Computed values

compound & space group & case & functional & remark & result \\
\hline
NiAgCu2 & R-3m & (11-20) surface, 6.6 Å film & LDA & - & DOS within ~0.2 eV of EF 0.705 states/eV per atom \\
CoFeSi & - & slab model of the (010) surface, approximately 7 Å thick, with Rh on the outermost Co sites & HSE & - & DOS within ~0.2 eV of EF 0.153 states/eV per atom; spin polarization around the Fermi energy 33.78 %; largest local magnetic moment (spin contribution) 3.262 μB \\
HgCu2SiSe2Te2 (110) & Fmm2, #42 & 14.8 Å slab & r²SCAN & - & DOS within ~0.2 eV of EF 0.555 states/eV per atom \\
Al2Cu5Si (100) & I4/mmm, #139 & 7.5 Å slab & GGA-PBEsol & doubtful: the cells may differ in a second way, such as a distortion that only some of them made, so their differences needn't come from the stated change & DOS within ~0.2 eV of EF 0.280 states/eV per atom \\